Within HSE06, substitutional Al on the Hf site in an a-HfO2/a-SiO2 stack between TiN(001) electrodes with an excess of 1.7 O per nm² (5.8 Å from the electrode's outer plane at interface 1 (with the amorphous HfO2), in the amorphous HfO2, at a site bonded to 7 O, 8.6×10¹³ per cm²) (remark: one site in one model; the charge is unsure) is found to have a charge state at the electrode's Fermi level of -1 e. Within HSE06, the Al_Hf substitutional defect in the Mo(110)/m-HfO2(010)/Mo(110) heterostructure (in the m-HfO2 dielectric, 8.2 Å from the terminating plane of the electrode at interface 1, first shell of 7 O, density per area 9.4×10¹³ cm⁻²) (remark: one site in one model) is found to have a charge state at the electrode's Fermi level of -1 e, a number of Bader electrons that the electrode gains from the defect of -0.25, a length of the Al atom's shortest bond, to O of 1.830 Å and a Bader charge of the Al atom of 2.58 e. oxygen vacancy in TiN(001)/amorphous Ta2O5/TiN(001) capacitor stack with 5.2 nm⁻² of additional oxygen (2-fold Ta-coordinated site in a-Ta2O5, 6.8 Å from the electrode's outermost plane at interface 2, 8.6×10¹³ cm⁻²) was studied in r2SCAN (remark: one site in one model), where its charge state at the electrode's Fermi level equals 2 e, its number of Bader electrons that the electrode gains from the defect equals 0.58 and its shortest distance across the vacancy, Ta-Ta equals 3.78 Å.